DFT results

PBEsol on HSE06 geometries run on 2H-aluminium nitride, pair made of a hafnium-for-aluminum substitution and a magnesium-for-aluminum substitution, charge +1, spin 1/2, about Cs symmetry, nucleus: Al with 4 N at 1.87 to 1.91 Å, 1.91 Å from the atom with the most spin (remark: the isotropic part lacks core polarization) finished: ²⁷Al Fermi contact coupling A_iso = -16.0 MHz, axial part b of the aluminum-27 hyperfine interaction (A∥ = A_iso + 2b) = 0.59 MHz